DFT results

Within HSE06 + one-dimensional multiphonon theory, W on In's site in zinc-blende InP in F-43m (net spin 2 μB at charge +1 and 1 μB at charge 0) (remark: other routes probably dominate; such values missed their lab check badly, and real capture can be far faster) is found to have an electron-capture cross section of the +1 charge state at 300 K, direct multiphonon process of 3.8e-20 cm², an electron-capture cross section of the +1 charge state at 150 K, direct multiphonon process of 6.4e-20 cm², an electron-capture cross section of the +1 charge state at 450 K, direct multiphonon process of 2.6e-20 cm², a nonradiative electron capture coefficient at 300 K, direct multiphonon emission, for a center initially in charge state +1 of 1.5e-12 cm³/s and an activation energy of the electron capture cross-section near 300 K, charge state +1 of -0.02 eV. Within r²SCAN+rVV10, zinc blende AlN co-doped with 12.5% Li and 12.5% Ta on the cation sites (stress-free, one quasi-random Al36Li6Ta6N48 cell) is found to have a CN_eff(Al) of 3.9, an average bond length of Al of 1.890 angstrom, a CN_eff(Ta) of 3.9, an average bond length of Ta of 1.935 angstrom, a CN_eff(Li) of 3.7 and an average bond length of Li of 2.040 angstrom. a ferroelectric Pca2_1 Hf₀.₅Zr₀.₅O₂(001) film sandwiched between Ti-terminated TiN(111) electrodes under short-circuit conditions (8 cation planes thick, ordered alloy, rock-salt TiN strained to fit the film, abrupt single-domain model, polarization counted from cubic fluorite, with La in place of all the outermost cations and 1/2 O removed for each outermost cation at its top interface, polarized away from the top interface) was studied in r²SCAN+rVV10 (remark: the same calculation in HSE06 missed its lab check; the film became distorted at an interface), where its n-type Schottky barrier with polarisation pointing away from the interface equals 1.78 eV, its n-type Schottky barrier with polarisation pointing towards the interface equals 0.35 eV, its hole barrier Φ_h at the interface with negative bound polarization charge equals 2.81 eV and its p-type Schottky barrier with polarisation pointing towards the interface equals 4.24 eV. Within r²SCAN with half a core hole, an O atom (neighbours In at 2.06 Å (which has 5 O), In at 2.07 Å (6 O), In at 2.14 Å (6 O)) in amorphous InGaZnO_x (In/Ga/Zn molar ratio 3/2/1) (defect-free, quenched sample 5, 1 eV broadening, energy scale calibrated to ZnO's measured peak) (remark: such values missed their lab check; a learned potential made the glass) is found to have an E_onset (O K-edge, σ = 0.25 Mb) of 531.25 eV, a centre of gravity of the oxygen K-edge X-ray absorption spectrum over 528–548 eV of 538.58 eV, a position of the 1st of 3 absorption peaks at the O K edge of 532.8 eV, an energy of the 2nd of 3 peaks in the O K-edge XANES of 537.7 eV and an O K-edge absorption peak energy (3rd of 3 peaks) of 541.0 eV. Within r²SCAN with semicore states, an O atom (bonded to 2 In and 2 Ga at 1.85 to 2.64 Å) in amorphous In-Ga oxide (In:Ga = 2:1) (defect-free, quenched sample 7) (remark: such values missed their lab check; a learned potential made the glass) is found to have a ¹⁷O quadrupole coupling C_Q (eQV_zz/h) of 3.59 MHz. Within r²SCAN on r²SCAN+rVV10 geometries, a C atom (in C8H21N2Si; bonded to N and 3 C; one of 2 alike) of reacted SiH2(NHtBu)2 (split into C8H21N2Si (on O) and H (on Mo)) on Mo(110) with half a monolayer of O adsorbed at three-fold hollows in a (2×1) pattern (coverage 0.55 per nm²) (remark: other products may be lower) is found to have a ground-state q_Bader(C) of 0.41 e, a Bader atomic charge q(C) in the core-hole final state, hole charge counted of -0.68 e, a Bader electron gain ΔN of the adsorbate in response to core ionization (overestimates the transferred charge) of 0.21 and a peak-to-peak variation of the initial-state carbon 1s shift among like atoms of 0.15 eV. An O atom (bonded to H and C; donating an H bond to O) of intact adsorbed HCOOH on chlorinated rutile TiO2(110), with 2.6 terminal Cl and 2.6 bridging Cl per nm² (coverage 0.87 per nm²) was studied in HSE06 ΔSCF on r²SCAN+rVV10 geometries (remark: not checked against measurements), where its XPS chemical shift of O 1s vs. O bonded to H and C in the free HCOOH molecule equals -0.86 eV. The ligand transfer F* + Ga(NMe2)3 → NMe2* + GaF(NMe2)2, which hands NMe2 to a top Zr atom (originally bonded to 6 F) on β-ZrF₄ (1̄11) surface (1.80 nm² cell) was studied in RPBE//r²SCAN+rVV10 (remark: not checked against measurements), where its ΔE of the deepest bound state found vs. the separated reactants equals 0.09 eV and its ΔE (most strongly bound state found → separated products) equals 0.12 eV. Within HSE06, a complex of Ga-site Mn and Ga-site Sn in wurtzite GaN in #186 (charge +1, spin 2, about C1 symmetry, nucleus: Ga with 4 N at 1.92 to 1.96 Å, 3.26 Å from the atom with the most spin) (remark: the isotropic part lacks core polarization) is found to have a ⁶⁹Ga isotropic hyperfine coupling of 17.4 MHz and a ⁶⁹Ga anisotropic hyperfine parameter b (A∥ = a + 2b) of 1.11 MHz. Within r2SCAN, a complex of Ti-site Al and a H interstitial in tetragonal SrTiO₃ in #140 (charge 0, C1 but nearly Cs symmetry, atom: the defect's H, with 1 O, 1 Ti and 2 Sr as neighbours) (remark: the perfect host has unstable modes in r2SCAN) is found to have a H...O separation to the closest acceptor toward which the O-H bond is directed of 1.93 angstrom, a D···A distance (O–H···O, nearest acceptor faced by the bond) of 2.7 angstrom and a θ(O-H...O) to the closest acceptor in front of the O-H bond of 135 °. Within r2SCAN, a Zn atom (bonded to 4 O; 3.20 Å from the defect) at interstitial H (charge -1; as a hydroxyl; nearest metals Zn at 2.2 Å, Ga at 2.2 Å, In at 2.7 Å, Zn at 2.8 Å and Ga at 3.1 Å) in amorphous InGaZnO_x (In/Ga/Zn molar ratio 1/2/1) (remark: not checked against measurements; a learned potential made the glass; metals trap two of the electrons, and in HSE06 such forms are almost never as stable as charge +1; without the cell's charged background, about 0.2 eV higher per unit of positive charge; with the core hole its sign may differ) is found to have an initial-state Zn 1s core-level binding energy shift relative to the Zn average in the defect-free film of 0.19 eV and a change in the atom's initial-state Zn 1s binding energy on introducing the defect of -0.03 eV. Within r²SCAN on r²SCAN+rVV10 geometries, hexagonal MoTe₂ (2H, P63/mmc) with 6.25% N occupancy of the Te site (1.6×10²¹ N atoms/cm³) (bulk layered crystal, periodic array of neutral dopants, at the undoped r2SCAN+rVV10 lattice, no spin-orbit coupling) (remark: not checked against measurements) is found to have a dopant-induced energy shift of the lowest-lying state split from the valence-band edge of -0.307 eV, a spectral weight w of the lowest-lying state split from the VB edge of 63 %, a doping-induced shift of the second-lowest sublevel of the split valence band edge of 1.235 eV, a share of the valence-band-edge spectral weight in the second-lowest split level of 11 %, a doping-induced shift of the third-lowest level into which the valence band edge splits of 1.577 eV and a spectral weight of the third-lowest VBM-derived level of 12 %.